Compound  Space group  System  Functional  Remark  Formation energy [eV/atom]  experiment
B1 Mo1 W1  P4/mbm  -  r2SCAN+SOC  doubtful: it includes the strain energy of another functional's geometry  -0.30  -
ordered Mo0.75W0.25Rh2  Cm  -  BEEF-vdW  doubtful: it includes the strain energy of another functional's geometry  -0.22  -
Bi1 Ga1 Ge2 Te5  R3m  -  r2SCAN meta-GGA  doubtful: it includes the strain energy of another functional's geometry  -0.12  -
Li5 Lu1  C2/m  -  r2SCAN+D3(BJ)+SOC  doubtful: it includes the strain energy of another functional's geometry  0.12  -
Mo2 S8 Sn1 W1  Pm  2D form, 1 monolayer  mBEEF  doubtful: it includes the strain energy of another functional's geometry  -0.53  -
Ta2AuAl  I4/mmm  -  vdW-DF3-opt1  doubtful: it includes the strain energy of another functional's geometry  -0.24  -
ordered Sr0.7Ca0.3  P-1  -  DFT (PBEsol)  -  0.01  -
coesite (silica)  -  -  DFT (PBEsol)  -  -2.86  formation enthalpy = -906 kJ/mol, or -3.13 eV/atom (coesite)